Calculated properties

[DD-r²SCAN] beta-Si3N4 [P63/m], Au on Si's site, net spin 0 μB at charge -1 and 1 μB at charge -2, in a metastable form at charge -2 (remark: the spin is unsure; a lower electronic state was found; such values missed their lab check): vertical optical emission energy, conduction band to defect, charge -1 before capture = 3.46 eV, vertical optical ionization energy, electron to the conduction band, initial charge state -2 = 5.11 eV, E_em^vert (h⁺ capture, initial q = -2) = 1.84 eV, vertical hole photoionization energy of the defect in charge state -1 = 3.49 eV
[r²SCAN] GaN, manganese substitutional on gallium (MnGa), total spin moment of 3 μB in the +1 charge state and 4 μB in the 0 charge state (remark: such energies were too low in their lab check): vertical optical emission energy, conduction band to defect, charge +1 before capture = 0.92 eV, vertical optical ionization energy, electron to the conduction band, initial charge state 0 = 2.09 eV, E_em^vert (h⁺ capture, initial q = 0) = 0.27 eV, vertical hole photoionization energy of the defect in charge state +1 = 1.44 eV
[r²SCAN] monoclinic HfO2 [P21/c], Cd on Hf's site, net spin 1 μB at charge +1 and 0 μB at charge 0 (remark: the same atoms are lower as another defect; such energies were too low in their lab check): vertical optical emission energy, conduction band to defect, charge +1 before capture = 3.62 eV
[HSE] GaAs, manganese substitutional on gallium (MnGa), total spin moment of 4 μB in the 0 charge state and 5 μB in the -1 charge state (remark: depends on the cell's size; such energies were too low in their lab check): vertical optical emission energy, conduction band to defect, charge 0 before capture = 1.18 eV, vertical optical ionization energy, electron to the conduction band, initial charge state -1 = 1.26 eV, E_em^vert (h⁺ capture, initial q = -1) = 0.09 eV, vertical hole photoionization energy of the defect in charge state 0 = 0.17 eV
[HSE] 4H-SiC [P63mc], interstitial Mo, net spin 3 μB at charge +3 and 2 μB at charge +2 (remark: the spin is unsure; such energies were too low in their lab check): vertical optical emission energy, conduction band to defect, charge +3 before capture = 2.43 eV, vertical optical ionization energy, electron to the conduction band, initial charge state +2 = 3.11 eV, vertical hole photoionization energy of the defect in charge state +3 = 0.71 eV
[r²SCAN] alpha-quartz SiO2 [P3221], Hg on Si's site, net spin 0 μB at charge 0 and 1 μB at charge -1, in a metastable form at charge -1 (remark: a lower electronic state was found; such energies were too low in their lab check): vertical optical emission energy, conduction band to defect, charge 0 before capture = 0.12 eV, vertical optical ionization energy, electron to the conduction band, initial charge state -1 = 5.93 eV, E_em^vert (h⁺ capture, initial q = -1) = 0.68 eV, vertical hole photoionization energy of the defect in charge state 0 = 6.49 eV
[DD-r²SCAN] alpha-Al2O3, iridium substitutional on aluminum (IrAl), total spin moment of 1 μB in the -3 charge state and 0 μB in the -4 charge state (remark: one charge is never the lowest (negative U); an unsure charge correction; such values missed their lab check): vertical optical emission energy, conduction band to defect, charge -3 before capture = 0.55 eV, vertical optical ionization energy, electron to the conduction band, initial charge state -4 = 4.55 eV, E_em^vert (h⁺ capture, initial q = -4) = 5.60 eV, vertical hole photoionization energy of the defect in charge state -3 = 9.60 eV
[r²SCAN] A-type La2O3, oxygen vacancy (VO), at the O site with 4 La neighbors (average distance 2.39 Å), spin moment 1 μB in the -1 charge state and 2 μB in the -2 charge state, with the -1 charge state in a metastable structure (remark: one charge is never the lowest (negative U); the spin is unsure; the host also self-traps holes; such energies were too low in their lab check): E_em^vert (h⁺ capture, initial q = -2) = 3.24 eV
[HSE] Si, beryllium on a lattice site (BeSi), total spin moment of 1 μB in the -1 charge state and 0 μB in the -2 charge state (remark: such energies were too low in their lab check): vertical optical emission energy, conduction band to defect, charge -1 before capture = 0.58 eV, vertical hole photoionization energy of the defect in charge state -1 = 0.56 eV
[HISS] monoclinic Ga2O3, nitrogen substitutional on oxygen (NO), at the O site with 3 Ga neighbors (average distance 1.91 Å), spin moment 0 μB in the +3 charge state and 1 μB in the +2 charge state, with the +3 charge state in a metastable structure (remark: one charge is never the lowest (negative U); a lower electronic state was found; such values missed their lab check): vertical optical emission energy, conduction band to defect, charge +3 before capture = 2.52 eV
[DD-r²SCAN] InGaZnO4 [P2/m], interstitial F next to interstitial H, with its cations ordered, net spin 1 μB at charge +1 and 0 μB at charge 0 (remark: the same atoms are lower as another defect; such values missed their lab check): vertical optical emission energy, conduction band to defect, charge +1 before capture = 1.45 eV, vertical hole photoionization energy of the defect in charge state +1 = 2.64 eV
[DD-r²SCAN] AlN, yttrium substitutional on aluminum adjacent to an aluminum vacancy (YAl–VAl), spin-polarized, total moment 2 μB at charge state +1 and 3 μB at charge state 0, not the lowest-energy structure but a metastable one at charge state 0 (remark: the same atoms are lower as another defect; a lower electronic state was found; such values missed their lab check): vertical optical emission energy, conduction band to defect, charge +1 before capture = 1.61 eV, vertical optical ionization energy, electron to the conduction band, initial charge state 0 = 4.14 eV, E_em^vert (h⁺ capture, initial q = 0) = 2.51 eV, vertical hole photoionization energy of the defect in charge state +1 = 5.04 eV
[HISS] GaP, ruthenium substitutional on gallium (RuGa), total spin moment of 0 μB in the +1 charge state and 1 μB in the 0 charge state (remark: such values missed their lab check): vertical optical emission energy, conduction band to defect, charge +1 before capture = 1.42 eV, vertical optical ionization energy, electron to the conduction band, initial charge state 0 = 1.88 eV, E_em^vert (h⁺ capture, initial q = 0) = 0.66 eV, vertical hole photoionization energy of the defect in charge state +1 = 1.12 eV
[DD-r²SCAN] C [Fd-3m], Hg on C's site, net spin 1 μB at charge -1 and 0 μB at charge -2 (remark: such values missed their lab check): vertical optical emission energy, conduction band to defect, charge -1 before capture = 1.52 eV, vertical optical ionization energy, electron to the conduction band, initial charge state -2 = 1.76 eV, E_em^vert (h⁺ capture, initial q = -2) = 3.82 eV, vertical hole photoionization energy of the defect in charge state -1 = 4.07 eV
[r²SCAN] monoclinic ZrO2 [P21/c, monoclinic], sulfur substitutional on oxygen (SO), O site type: 3 × Zr at mean 2.09 Å, spin polarization 0 μB at q = +4 and 1 μB at q = +3 (remark: it has rearranged away from the named sites; one charge is never the lowest (negative U); such energies were too low in their lab check): vertical optical emission energy, conduction band to defect, charge +4 before capture = 1.08 eV